First-principles data

glassy (SnO2)0.494(Ga2O3)0.235(ZnO)0.272 | r²SCAN with HSE06's shift (remark: a learned potential made the glass) | calculated Tauc gap 2.50 eV | RI at 633 nm 1.986
glassy (SiO2)0.75(Y2O3)0.25 | r²SCAN with HSE06's shift (remark: a learned potential made the glass) | calculated Tauc gap 6.39 eV | RI at 633 nm 1.704
amorphous Zr52Sr33Si15 oxide | r²SCAN with HSE06's shift (remark: a learned potential made the glass) | calculated Tauc gap 5.50 eV | RI at 633 nm 1.904
glassy (SnO2)0.642(Ga2O3)0.167(In2O3)0.068(ZnO)0.123 | r²SCAN with HSE06's shift (remark: a learned potential made the glass) | calculated Tauc gap 2.38 eV | RI at 633 nm 2.035
glassy (Ta2O5)0.351(ZrO2)0.649 | r²SCAN with HSE06's shift (remark: a learned potential made the glass) | calculated Tauc gap 4.78 eV | RI at 633 nm 2.157
glassy Si0.78Zr0.22O1.263N0.491 | r²SCAN with HSE06's shift (remark: a learned potential made the glass) | calculated Tauc gap 4.07 eV | RI at 633 nm 1.809
glassy (SiO2)0.9(BaO)0.1 | r²SCAN with HSE06's shift (remark: a learned potential made the glass) | calculated Tauc gap 6.75 eV | RI at 633 nm 1.511
glassy In12Si20Te68 | r²SCAN with HSE06's shift (remark: a learned potential made the glass; this method failed a lab check: Tauc gap, between like materials) | calculated Tauc gap 0.996 eV